Computed values

With r2SCAN meta-GGA, we obtain for CuAlTi2O6 (R3) (-1.2% equibiaxial strain in (0001)) (remark: doubtful) a ⟨ε_∞⟩ of 8.396 and a directionally averaged long-wavelength refractive index of 2.898.

With DFT (PBE), we obtain for Ga2AlPAs2 (I-4m2) (+3% biaxial strain in the (001) plane, other dimensions held) (remark: doubtful) a ⟨ε_∞⟩ of 13.30 and a directionally averaged long-wavelength refractive index of 3.647.

With DFT (PBEsol), we obtain for K4ZnP2 (R-3m) (+4.5% equibiaxial strain in (0001)) (remark: doubtful) a ⟨ε_∞⟩ of 4.814.

With DFT (PBEsol), we obtain for ZrSiC2 (P6_3mc) (-2.25% axial strain in the [0001] direction) (remark: doubtful) a ⟨ε_∞⟩ of 13.98 and a directionally averaged long-wavelength refractive index of 3.739.